DFT results

crystal & case & method & remark & Ga 2p3/2 binding energy shift relative to the substrate peak [eV] \\
\hline
amorphous InGaZnO4 with 6.9 OH per nm² & surface Ga atom (bonded to H and 3 O; 1.0 Å below the adsorbate-free surface's top heavy atom) beside reacted B2H6 (split into B2H5 (on O) and H (on Ga)), coverage 0.86 per nm² & PBEsol ΔSCF on r²SCAN+rVV10 geometries & its lab check passed, but had no case like this; one small patch, and a learned potential made the glass; the surface is metastable, as it has a lower form; other products may be lower & 0.29 \\